1. CsCu₂Cl₃ (Cmcm), hole carriers: r2SCAN with spin–orbit coupling (remark: The holes are so heavy that they may hop rather than move in bands, which the calculation assumes) Seebeck coefficient at 900 K and a carrier concentration of 1e+18 cm⁻³ 893 μV K⁻¹, Seebeck coefficient at 900 K and a carrier concentration of 1e+19 cm⁻³ 695 μV K⁻¹, Seebeck coefficient at 900 K and a carrier concentration of 1e+20 cm⁻³ 496 μV K⁻¹, Seebeck coefficient at 900 K and a carrier concentration of 1e+21 cm⁻³ 300 μV K⁻¹
2. La₂ScTaO₇ (Imma), electron carriers: HSE06 with spin–orbit coupling Seebeck coefficient at 900 K and a carrier concentration of 1e+18 cm⁻³ -729 μV K⁻¹, Seebeck coefficient at 900 K and a carrier concentration of 1e+19 cm⁻³ -530 μV K⁻¹, Seebeck coefficient at 900 K and a carrier concentration of 1e+20 cm⁻³ -333 μV K⁻¹, Seebeck coefficient at 900 K and a carrier concentration of 1e+21 cm⁻³ -138 μV K⁻¹
3. lanthanum calcium oxoborate (Cm), hole carriers: r2SCAN with spin–orbit coupling Seebeck coefficient at 900 K and a carrier concentration of 1e+18 cm⁻³ 749 μV K⁻¹, Seebeck coefficient at 900 K and a carrier concentration of 1e+19 cm⁻³ 550 μV K⁻¹, Seebeck coefficient at 900 K and a carrier concentration of 1e+20 cm⁻³ 353 μV K⁻¹, Seebeck coefficient at 900 K and a carrier concentration of 1e+21 cm⁻³ 161 μV K⁻¹
4. CuIn₂AsTe₂ (I4̄m2), electron carriers: HSE06 with spin–orbit coupling Seebeck coefficient at 900 K and a carrier concentration of 1e+18 cm⁻³ -237 μV K⁻¹, Seebeck coefficient at 900 K and a carrier concentration of 1e+19 cm⁻³ -150 μV K⁻¹
5. Ag₅(PO₄)Se (P4/nmm), electron carriers: r2SCAN with spin–orbit coupling (remark: The undoped crystal's own electrons and holes change the coefficient by 10 μV/K or more up to 10¹⁸ per cm³ at 600 K and up to 10¹⁹ at 900 K, and the second set's often at heavier doping and lower temperature too. Those values hang on the gap, and on giving electrons and holes the same relaxation time. r2SCAN usually makes a gap too narrow. HSE06 gives these bands a gap of 1.34 eV) Seebeck coefficient at 900 K and a carrier concentration of 1e+18 cm⁻³ -177 μV K⁻¹, Seebeck coefficient at 900 K and a carrier concentration of 1e+19 cm⁻³ -277 μV K⁻¹, Seebeck coefficient at 900 K and a carrier concentration of 1e+20 cm⁻³ -130 μV K⁻¹
6. In₇Te₁₀ (R32), hole carriers: r2SCAN with spin–orbit coupling (remark: The undoped crystal's own electrons and holes change the coefficient by 10 μV/K or more up to 10¹⁸ per cm³ at 900 K, and the second set's often at heavier doping and lower temperature too. Those values hang on the gap, and on giving electrons and holes the same relaxation time. r2SCAN usually makes a gap too narrow. In the DFT code and without spin-orbit coupling, HSE06 gives these bands a gap of 1.72 eV) Seebeck coefficient at 900 K and a carrier concentration of 1e+18 cm⁻³ 604 μV K⁻¹, Seebeck coefficient at 900 K and a carrier concentration of 1e+19 cm⁻³ 472 μV K⁻¹, Seebeck coefficient at 900 K and a carrier concentration of 1e+20 cm⁻³ 273 μV K⁻¹, Seebeck coefficient at 900 K and a carrier concentration of 1e+21 cm⁻³ 66 μV K⁻¹
7. CrO2F2 (P21/c), holes: r2SCAN with spin–orbit coupling (remark: The holes are so heavy that they may hop rather than move in bands, which the calculation assumes) Seebeck coefficient at 900 K and a carrier concentration of 1e+18 cm⁻³ 881 μV K⁻¹, Seebeck coefficient at 900 K and a carrier concentration of 1e+19 cm⁻³ 683 μV K⁻¹, Seebeck coefficient at 900 K and a carrier concentration of 1e+20 cm⁻³ 484 μV K⁻¹, Seebeck coefficient at 900 K and a carrier concentration of 1e+21 cm⁻³ 284 μV K⁻¹
8. CdZnSe₂ (P3m1), electron carriers: r2SCAN with spin–orbit coupling Seebeck coefficient at 900 K and a carrier concentration of 1e+18 cm⁻³ -368 μV K⁻¹, Seebeck coefficient at 900 K and a carrier concentration of 1e+19 cm⁻³ -184 μV K⁻¹, Seebeck coefficient at 900 K and a carrier concentration of 1e+20 cm⁻³ -63 μV K⁻¹
9. ZnTa2O6 (Imm2), electrons: HSE06 with spin–orbit coupling Seebeck coefficient at 900 K and a carrier concentration of 1e+18 cm⁻³ -740 μV K⁻¹, Seebeck coefficient at 900 K and a carrier concentration of 1e+19 cm⁻³ -542 μV K⁻¹, Seebeck coefficient at 900 K and a carrier concentration of 1e+20 cm⁻³ -344 μV K⁻¹, Seebeck coefficient at 900 K and a carrier concentration of 1e+21 cm⁻³ -152 μV K⁻¹
10. zirconium chloride (P2/c), electron carriers: r2SCAN with spin–orbit coupling Seebeck coefficient at 900 K and a carrier concentration of 1e+18 cm⁻³ -835 μV K⁻¹, Seebeck coefficient at 900 K and a carrier concentration of 1e+19 cm⁻³ -636 μV K⁻¹, Seebeck coefficient at 900 K and a carrier concentration of 1e+20 cm⁻³ -438 μV K⁻¹, Seebeck coefficient at 900 K and a carrier concentration of 1e+21 cm⁻³ -239 μV K⁻¹
11. CuZn₂InSe₄ (I4̄2m), electron carriers: HSE06 with spin–orbit coupling Seebeck coefficient at 900 K and a carrier concentration of 1e+18 cm⁻³ -372 μV K⁻¹, Seebeck coefficient at 900 K and a carrier concentration of 1e+19 cm⁻³ -188 μV K⁻¹, Seebeck coefficient at 900 K and a carrier concentration of 1e+20 cm⁻³ -65 μV K⁻¹
12. Ba2YGaTe5 (Cmc21), holes: HSE06 with spin–orbit coupling Seebeck coefficient at 900 K and a carrier concentration of 1e+18 cm⁻³ 415 μV K⁻¹, Seebeck coefficient at 900 K and a carrier concentration of 1e+19 cm⁻³ 403 μV K⁻¹, Seebeck coefficient at 900 K and a carrier concentration of 1e+20 cm⁻³ 218 μV K⁻¹, Seebeck coefficient at 900 K and a carrier concentration of 1e+21 cm⁻³ 67 μV K⁻¹